[r2SCAN meta-GGA] HgCd2 in I4/mmm, (001) surface, 13.0 Å film (remark: doubtful): near-Fermi-level density of states (DOS, window half-width ≈ 0.2 eV) = 0.446 states/eV per atom
[BEEF-vdW] orthorhombic Ir1 O3 Sr2 in Immm, (100) surface plane, 7.3 Å slab: near-Fermi-level density of states (DOS, window half-width ≈ 0.2 eV) = 0.478 states/eV per atom
[HSE06 hybrid DFT] tetragonal Mn1 Pd4 in I4/m (remark: not the ground state): near-Fermi-level density of states (DOS, window half-width ≈ 0.2 eV) = 0.376 states/eV per atom, spin polarisation of the electronic states near the Fermi level = -54.10 %, maximum atom-resolved spin moment = 4.493 μ_B
[GGA-PBEsol] tetragonal Ga1 Ni2 Si1 in P4/mmm, (110) surface plane, 7.9 Å slab: near-Fermi-level density of states (DOS, window half-width ≈ 0.2 eV) = 0.512 states/eV per atom
[GGA-PBEsol] TiTaSn in I4/mmm, (001) surface, 7.3 Å film: near-Fermi-level density of states (DOS, window half-width ≈ 0.2 eV) = 0.735 states/eV per atom
[HSE06 hybrid DFT] tetragonal Pd2 Te1 in I4/mmm, (001) surface plane, 8.2 Å slab: near-Fermi-level density of states (DOS, window half-width ≈ 0.2 eV) = 0.431 states/eV per atom
[GGA-PBEsol] TaRh3 in P63/mmc, (0001) surface, 19.9 Å film: near-Fermi-level density of states (DOS, window half-width ≈ 0.2 eV) = 0.713 states/eV per atom
[r²SCAN+D3(BJ)-ATM] monoclinic Ag1 Cl6 In1 Rb1 in C2, (100) surface plane, 6.9 Å slab: near-Fermi-level density of states (DOS, window half-width ≈ 0.2 eV) = 0.615 states/eV per atom
[PBEsol+D3(BJ)] tetragonal Al2 Ga2 Mg1 in I4/mmm, (100) surface plane, 8.2 Å slab (remark: doubtful): near-Fermi-level density of states (DOS, window half-width ≈ 0.2 eV) = 0.373 states/eV per atom
[DFT-LDA] Co3PdNi in Cmcm, (010) surface, 11.2 Å film: near-Fermi-level density of states (DOS, window half-width ≈ 0.2 eV) = 0.961 states/eV per atom, spin polarisation of the electronic states near the Fermi level = -63.08 %, maximum atom-resolved spin moment = 1.721 μ_B
[DFT-LDA] Co2Ni3As2 in Ibam, (110) surface, 10.0 Å film: near-Fermi-level density of states (DOS, window half-width ≈ 0.2 eV) = 1.022 states/eV per atom
[GGA-PBEsol] tetragonal Rh2 Sr1 Zn2 in I4/mmm, (100) surface plane, 4.3 Å slab: near-Fermi-level density of states (DOS, window half-width ≈ 0.2 eV) = 0.652 states/eV per atom